When thermal ALD of Ir on Ir(211) using CpIr(C2H4)2 and H2O (doses: 10 Pa for 2 s then 100 Pa for 10 s, with 5 s purges) is calculated with a mean-field microkinetic model on RPBE//rev-vdW-DF2 (worse than guessing on published processes) (remark: this model missed its lab check; every site acts as a step edge in the model; the precursor already loosens a ligand as it lands; the model has no sink for the precursor's carbon, so any that stays limits growth; self-limited growth), the net areal density of Ir atoms added per cycle at 400 °C is 6.5 atoms/nm². When an In atom (with a share of the trapped electrons; neighbours O at 2.08, 2.09 and 2.12 Å; nearest metal In at 2.77 Å; 3.54 Å from the defect) at interstitial H (charge -1; as a hydroxyl; nearest metals Zn at 2.5 Å, Zn at 2.5 Å, In at 2.7 Å, Zn at 2.7 Å and Zn at 2.8 Å) in amorphous oxide with a metal composition of In:Ga:Zn = 1:1:4 is calculated with r2SCAN (remark: not checked against measurements; a learned potential made the glass; metals trap two of the electrons, and in HSE06 such forms are almost never as stable as charge +1; includes a lasting rearrangement of the glass; without the cell's charged background, about 0.2 eV higher per unit of positive charge; with the core hole its sign may differ), the initial-state In 1s binding energy relative to the average for indium in the defect-free film is 0.20 eV and the initial-state indium 1s core-electron binding energy minus that of the same atom without the defect is 0.57 eV. When vanadium substituting for B in cubic boron nitride (space group F-43m) (charge +1, spin 1/2, about D2d symmetry, nucleus: B with 4 N at 1.56 to 1.57 Å, 3.62 Å from the atom with the most spin, mean of 2 alike) is calculated with HSE06 (remark: in a test radical the isotropic part was over 25% off the all-electron value), the smallest-magnitude principal value of the ¹¹B hyperfine tensor is -0.50 MHz, the intermediate-magnitude principal value of the ¹¹B hyperfine tensor is -0.51 MHz, the largest-magnitude principal value of A(¹¹B) is 1.10 MHz and the core-polarization contribution to the ¹¹B isotropic hyperfine coupling constant is 0.00 MHz. When solid Sc(C12H22NO2)3 (C12H22NO2 has SMILES CCC(C=C([O-])C(C)(C)C)=NCCOC) (molecular crystal, P21/c symmetry, primitive-cell Z = 4, hypothetical structure with the Er analogue as template) is calculated with rev-vdW-DF2, the crystal density is 1.179 g/cm3 and the unique-axis length is 9.661 angstrom. We ran r2SCAN+rVV10 on a C atom (in C6H8N, which has no bond to the surface; bonded to H and 2 C; one of 5 alike) of reacted aniline (turned into C6H8N (with H from the slab, with no bond to the surface)) on α-Al2O3 with a hydroxylated (0001) facet carrying terminal OH at 5.1 nm⁻² and bridged OH at 5.1 nm⁻² (0.73 nm⁻² coverage) (remark: other products may be lower) and found that its carbon–hydrogen bond length is 1.08 angstrom, its d_C-C is 1.39 angstrom and its height along the surface normal, measured from the adsorbate-free slab's topmost heavy atom is 4.2 angstrom. We ran LDA on PBEsol geometries on Ru30Al45N25 in the amorphous state (quenched from the melt) (remark: its elements have begun to separate, so it may depend on the cell's size; not fully relaxed; a learned potential made the glass) and found that its DOS(EF) is 0.42 states/(eV atom). We ran r2SCAN on a near-interface Si vacancy bearing 4 H atoms in the HfSiO4/Si(001) stack (3.1 Å deep in Si, interface 1, top HfSiO4/Si(001) interface) (remark: one site in one model; shallow levels aren't counted) and found that its Fermi-level-independent charge state within the band gap of Si is 0.00 e. We ran ωB97M-V/SMD//B3LYP-D4 on the wet-etch step cleaving the Ge-H bond of GeH(SiH3)2-H (SiGe cluster model) with OH⁻ and N(CH3)4⁺ in water (with 3 extra waters treated explicitly, 1 mol L⁻¹ preassembled etchant, direct pathway involving no adduct) (remark: this method missed its lab check; no saddle was found, so a constrained structure stands in for it) and found that its ΔG(TS1) vs. separated reactants (Ge-O forms, Ge-H breaks, 25 °C) is 124.4 kJ/mol. We ran r2SCAN on HSE06 geometries on Li on Al's site next to a vacancy of N in wurtzite AlN (space group P63mc) (charge +2, spin 1/2, about Cs symmetry, nucleus: N with 4 Al at 1.89 to 1.90 Å, 2.9 Å from the atom with the most spin, mean of 2 alike) (remark: in a test radical the isotropic part was over 25% off the all-electron value) and found that its ¹⁴N isotropic hyperfine coupling constant is 4.03 MHz and its axial part b of the ¹⁴N hyperfine interaction (A∥ = a_iso + 2b) is 2.94 MHz. We ran r2SCAN on a Ga atom (bonded to 4 O at 1.83 to 1.91 Å) in amorphous oxide with a metal composition of In:Ga:Zn = 3:1:1 (melt-quench model no. 5, without defects) (remark: such values missed their lab check; a learned potential made the glass) and found that its gallium-71 quadrupolar coupling C_Q is -17.2 MHz and its EFG tensor asymmetry is 0.72. When a surface O atom (bonded to 3 Hf, and to Si of the adsorbate; 1.4 Å below the adsorbate-free surface's top heavy atom) beside reacted SiCl4 (split into Cl3Si (on Hf and O) and Cl (with no bond to the surface)) on hydroxylated monoclinic HfO2(-111), with 2.3 terminal OH, 2.3 bridging OH and 2.3 H2O per nm² (coverage 0.76 per nm²) is calculated with r2SCAN ΔSCF on r2SCAN+rVV10 geometries (remark: its lab check passed, but had no case like this; other products may be lower), the O 1s binding energy (referenced to the vacuum level of the adsorbate-free surface, calibrated to one measured line) is 535.42 eV, the ΔEB(O 1s) relative to the substrate line is 0.68 eV, the initial-state contribution to the substrate-referenced oxygen 1s binding-energy shift is 0.44 eV and the ΔBE_final(O 1s) vs. substrate peak is 0.24 eV. We ran r2SCAN on cubic zirconium nitride (space group Fm-3m) (tensile loading in the [210] direction, uniaxial stress state) and found that its Zr-N bond length (most elongated bond of this type) under a tensile strain of 0% is 2.293 angstrom, its Zr-N bond length (most elongated bond of this type) under a tensile strain of 1% is 2.307 angstrom, its Zr-N bond length (most elongated bond of this type) under a tensile strain of 2.5% is 2.329 angstrom, its Zr-N bond length (most elongated bond of this type) under a tensile strain of 5% is 2.368 angstrom, its Zr-N bond length (most elongated bond of this type) under a tensile strain of 7.5% is 2.410 angstrom and its Zr-N bond length (most elongated bond of this type) under a tensile strain of 10% is 2.455 angstrom. When atomic H adsorbed on Al-terminated θ-CuAl2(001) precovered with 2.2 hfac per nm² (1.83 nm² cell, hfac: hexafluoroacetylacetonate) is calculated with optB88-vdW//rev-vdW-DF2 (remark: the same calculation in rev-vdW-DF2 missed its lab check on clean surfaces; the layer rearranges into a lower form than its reference; the search may have missed a lower arrangement of the layer; the clean surface's cell may differ in width), the weakening of adsorption relative to the clean surface (positive if weaker) is -0.04 eV. We ran r2SCAN on an O atom (bonded to 4 Zn; 3.00 Å from the defect) at an O vacancy (charge 0; the missing O was bonded to 4 Zn; nearest metals Zn at 1.5 Å, Zn at 1.8 Å, Zn at 1.9 Å, Zn at 2.5 Å and Zn at 3.3 Å) in amorphous Ga-Zn oxide (Ga:Zn = 1:5) (remark: not checked against measurements; a learned potential made the glass; with the core hole its sign may differ) and found that its initial-state O 1s binding energy relative to the average for oxygen in the defect-free film is 0.15 eV and its initial-state oxygen 1s core-electron binding energy minus that of the same atom without the defect is -0.01 eV. We ran r2SCAN+rVV10 on the removal of one surface atom as PdO(g) on O/Pd(111) with 7.6 O atoms nm⁻² adsorbed on the originally clean surface (0.79 nm² slab cell) (remark: not checked against measurements; a rebuilt layer, which a real surface needn't reach; an upper bound; its electronic state is in doubt; r2SCAN+rVV10's magnetism here may be an artefact) and found that its removal energy of the most easily removed site found, with surface species providing any ligands is 5.34 eV. We ran HSE06+D3(BJ)//r2SCAN+rVV10 on tungsten 2-atom cluster on the bare buckled-dimer Si0.5Ge0.5(100) p(2×2) surface (best structure found, including reacted configurations) (remark: the same calculation in r2SCAN+rVV10 missed its lab check; may include a change of the surface itself; it reacts with the surface, and a lower structure may well be missing) and found that its energy per atom to break the cluster up completely into isolated adatoms on the surface is 0.55 eV. When Co on Ti's site in anatase TiO2 (space group I41/amd) (charge -1, spin 2, about Cs symmetry, nucleus: O with 2 Ti at 1.87 to 1.94 Å and 1 Co at 2.02 Å, 2.02 Å from the atom with the most spin) is calculated with PBEsol on HSE06 geometries, the isotropic ¹⁷O HFCC is -16.1 MHz, the anisotropic part b of the ¹⁷O hyperfine interaction (A∥ = a_iso + 2b) is -3.10 MHz, the electric quadrupole interaction constant eQV_zz/h of O-17 is -1.98 MHz and the integrated spin magnetization in the atom's Voronoi volume is 0.101 electrons. We ran HSE06 on r2SCAN geometries on wurtzite-structure CdS (P6₃mc) with an Al concentration of 1.2×10²¹ cm⁻³, i.e. 6.25% of the Cd replaced (periodically repeated neutral impurity, at the pure host's r2SCAN+rVV10 lattice constants, SOC not included) (remark: this method missed its lab check; the Fermi level is uncertain) and found that its Fermi level relative to the valence band maximum is 3.408 eV and its optical band gap widening is 1.451 eV. We ran a mean-field microkinetic model on rev-vdW-DF2 (worse than guessing on published processes) on thermal ALD of Co on Co(0001) from CoCp(CO)2, then HCOOH (doses: 10 Pa for 2 s then 100 Pa for 10 s, with 5 s purges) (remark: this model missed its lab check; may miss an oxide, with no Hubbard U; the model has no sink for the precursor's carbon, so any that stays limits growth; no growth of Co, with solid C favoured; that may be false, as this functional puts deposition too far uphill) and found that its net areal density of Co atoms added per cycle at 100 °C is 0.00 atoms/nm², its net areal density of Co atoms added per cycle at 200 °C is 0.00 atoms/nm² and its net areal density of Co atoms added per cycle at 300 °C is 0.00 atoms/nm². We ran r2SCAN+rVV10 on the band of the Si-H stretch of SiH bonded to three Si (6 modes per cell) at the reacting site before the step Si-H* + Ru(EtCp)(dmpd) → Si-Ru(EtCp)* + Hdmpd (dmpd = 2,4-dimethylpentadienyl) on H-passivated Si(100)-2×1 surface made up of H–Si–Si–H dimers (1.2 nm² per periodic cell) and found that its mean bond length ⟨r⟩ of the stretching bonds is 1.493 angstrom and its Cartesian interatomic force constant along the bond is 16.1 eV/Å². When the aqueous conversion of [Ce(C7H3NO4)(H2O)6]⁺ (capped square antiprismatic, doublet, ligand bound by 2 carboxyl O and 1 ring N) to [Ce(C7H3NO4)(H2O)5]⁺ (dodecahedral, doublet, ligand bound by 2 carboxyl O and 1 ring N) (balanced by liquid water; ligand, in any protonation state: dipicolinate) is calculated with r2SCAN-D4/SMD//B3LYP-D4 with no outer waters (remark: not checked against measurements; Ce's f orbital was held fixed, which can move it by several kJ/mol), the standard free energy change ΔG° at 25 °C is 6.4 kJ/mol. When Si on O's site in beta-Ga2O3 (space group C2/m) (threefold (two tetrahedral Ga neighbors) O site, neutral, Si relaxed off the site) is calculated with r2SCAN, the Si self-force constant along the softest principal axis is 21.0 eV/Å², the intermediate principal on-site spring constant k_mid of silicon is 21.9 eV/Å² and the Si self-force constant along the stiffest principal axis is 26.2 eV/Å². When RuF5* dissociation to RuF4* + F* over Al-precovered, Al-terminated RuAl(100) (14.9 adatoms/nm²) (slab cell with a surface area of 1.07 nm²) is calculated with optB88-vdW//rev-vdW-DF2 (remark: the same calculation in rev-vdW-DF2 missed its lab check on clean surfaces' barriers; the surface itself rearranges; the layer is metastable; further bonds break past the saddle), the ETS relative to the gas-phase reactant is -7.68 eV and the transition-state destabilization relative to the clean surface, both energies referenced to the gas (positive = less stable) is 0.89 eV. We ran PBEsol on Si randomly substituted for Cr in cubic trichromium silicide (space group Pm-3n) (6.2 per 100 lattice sites, i.e. 8% of the Cr sublattice, ferromagnetic initialization) and found that its closest Si···Si contact is 2.29 angstrom, its shortest Si–Cr distance is 2.22 angstrom and its closest Cr···Cr contact is 2.18 angstrom.